Compound  Functional  Remark  ΔE_rxn (species adsorbed separately) [eV]
CH3CNCH* → CH2CNCH* + H* on Co/Si-terminated CoSi2(110)  RPBE//rev-vdW-DF2  not checked against measurements  0.56